{"formula": "PdSe2", "sg": "Pbca", "case": "-2% uniaxial strain along [100]", "xc": "DFT-PBEsol", "E_strain [meV/atom]": 1.167, "σ_uniaxial (tensile > 0) [GPa]": -1.354}
{"formula": "Mo3S6Te2W", "sg": "P3m1, no. 156", "case": "+2.4% biaxial strain parallel to (0001), zero out-of-plane strain", "xc": "r2SCAN+rVV10", "E_strain [meV/atom]": 17.36, "average in-plane stress (σ_xx + σ_yy)/2 (tensile > 0) [GPa]": 5.568}
{"formula": "CdPb3S2Se2", "sg": "R3m, no. 160", "case": "-1.5% [11-20] uniaxial strain", "xc": "PET-OMAD-S (machine-learned potential)", "E_strain [meV/atom]": 0.771, "σ_uniaxial (tensile > 0) [GPa]": -0.691}
{"formula": "MgSeTeZn", "sg": "R3m, no. 160", "case": "+1.6% (0001) biaxial strain", "xc": "DFT-PBEsol", "E_strain [meV/atom]": 3.581, "average in-plane stress (σ_xx + σ_yy)/2 (tensile > 0) [GPa]": 1.466}
{"formula": "InVO2 (indium vanadium oxide)", "sg": "R-3m, no. 166", "case": "[0001], [1-100] shear strain component = +3%", "xc": "PET-OMat-S (machine-learned potential)", "E_strain [meV/atom]": 1.301, "shearing stress [GPa]": 0.953}
{"formula": "In5Ga2Sb3As4", "sg": "R3m", "case": "-3.6% uniaxial strain along [0001]", "xc": "r2SCAN+D3(BJ)", "E_strain [meV/atom]": 11.24, "σ_uniaxial (tensile > 0) [GPa]": -3.345}
{"formula": "BrIO2Y2", "sg": "P4mm, no. 99", "case": "[110], [001] shear strain component = +4.5%", "xc": "r2SCAN+D3(BJ)", "E_strain [meV/atom]": 1.942, "shearing stress [GPa]": 0.671}
{"formula": "AsCd2Ge2P3", "sg": "C2, no. 5", "case": "+2% [100] uniaxial strain, lateral dimensions fixed", "xc": "r2SCAN+rVV10", "E_strain [meV/atom]": 3.316, "σ_uniaxial (tensile > 0) [GPa]": 2.295}
{"formula": "Pb2Sn2SeTe3", "sg": "R3m", "case": "+1% biaxial strain in the (0001) plane", "xc": "DFT (r2SCAN)", "E_strain [meV/atom]": 1.959, "average in-plane stress (σ_xx + σ_yy)/2 (tensile > 0) [GPa]": 0.705}
{"formula": "InCdGaF6 (indium cadmium gallium fluoride)", "sg": "P312, no. 149", "case": "+3.6% (0001) biaxial strain", "xc": "DFT (r2SCAN)", "E_strain [meV/atom]": 12.02, "average in-plane stress (σ_xx + σ_yy)/2 (tensile > 0) [GPa]": 3.245}
{"formula": "SrMg2As2 (strontium magnesium arsenide)", "sg": "P-3m1, no. 164", "case": "+4.5% [0001] uniaxial strain", "xc": "PET-OMAD-S (machine-learned potential)", "E_strain [meV/atom]": 10.81, "σ_uniaxial (tensile > 0) [GPa]": 3.178}
{"formula": "Ag2O3 (silver oxide)", "sg": "Fdd2, no. 43", "case": "-3% biaxial strain parallel to (100), zero out-of-plane strain", "xc": "MACE-MPA-0 (machine-learned potential)", "E_strain [meV/atom]": 11.57, "average in-plane stress (σ_xx + σ_yy)/2 (tensile > 0) [GPa]": -5.021}
{"formula": "BiO6SbSr", "sg": "P312, no. 149", "case": "-3% [11-20] uniaxial strain", "xc": "PET-OMat-S (machine-learned potential)", "E_strain [meV/atom]": 5.518, "σ_uniaxial (tensile > 0) [GPa]": -3.557}
{"formula": "Mg2CdO3 (magnesium cadmium oxide)", "sg": "P-3m1, no. 164", "case": "-0.8% (10-10) biaxial strain", "xc": "DFT (LDA)", "E_strain [meV/atom]": 1.409, "average in-plane stress (σ_xx + σ_yy)/2 (tensile > 0) [GPa]": -2.757}
{"formula": "RuCo2NiSi8 (ruthenium cobalt nickel silicide)", "sg": "P4/mmm, no. 123", "case": "+1% (001) biaxial strain", "xc": "GFN1-xTB (tight binding)", "remark": "doubtful: it relaxed to a cell whose proportions differ from the given one's by over 8%", "E_strain [meV/atom]": 0.344, "average in-plane stress (σ_xx + σ_yy)/2 (tensile > 0) [GPa]": 0.406}
{"formula": "Ga2AsSb", "sg": "Cm", "case": "-1.5% uniaxial strain along [100]", "xc": "r2SCAN+D4", "E_strain [meV/atom]": 2.144, "σ_uniaxial (tensile > 0) [GPa]": -1.811}
{"formula": "Li2Ga2Se3Te", "sg": "C2", "case": "+1% biaxial strain in the (010) plane", "xc": "DFT-PBEsol", "E_strain [meV/atom]": 0.774, "average in-plane stress (σ_xx + σ_yy)/2 (tensile > 0) [GPa]": 0.502}
{"formula": "CaLaPd2As2", "sg": "P-3m1", "case": "+3.6% uniaxial strain along [11-20]", "xc": "PET-OMat-S (machine-learned potential)", "E_strain [meV/atom]": 7.685, "σ_uniaxial (tensile > 0) [GPa]": 3.300}
{"formula": "Ag2CdSnSe4", "sg": "I-42m", "case": "+3% biaxial strain in the (110) plane", "xc": "PET-OMat-S (machine-learned potential)", "E_strain [meV/atom]": 11.01, "average in-plane stress (σ_xx + σ_yy)/2 (tensile > 0) [GPa]": 1.988}
{"formula": "wurtzite BeS", "case": "+1.5% biaxial strain parallel to (11-20), zero out-of-plane strain", "xc": "SevenNet-l3i5+D3(BJ) (machine-learned potential)", "E_strain [meV/atom]": 4.594, "average in-plane stress (σ_xx + σ_yy)/2 (tensile > 0) [GPa]": 3.391}
{"formula": "chalcopyrite AgInS2", "case": "[100], [001] shear strain component = +1.5%", "xc": "optB88-vdW", "E_strain [meV/atom]": 0.325, "shearing stress [GPa]": 0.277}
{"formula": "In2Te (indium telluride)", "sg": "C2/m, no. 12", "case": "-4.5% (001) biaxial strain", "xc": "DFT-PBEsol", "remark": "doubtful", "E_strain [meV/atom]": 19.87}
{"formula": "CaOSZn", "sg": "P63mc, no. 186", "case": "-0.75% [11-20] uniaxial strain", "xc": "MACE-MPA-0 (machine-learned potential)", "E_strain [meV/atom]": 0.297, "σ_uniaxial (tensile > 0) [GPa]": -0.728}
{"formula": "YGaAl2N4", "sg": "Pmm2", "case": "+2.4% uniaxial strain along [010]", "xc": "r2SCAN+D3(BJ)-ATM", "E_strain [meV/atom]": 2.644, "σ_uniaxial (tensile > 0) [GPa]": 2.778}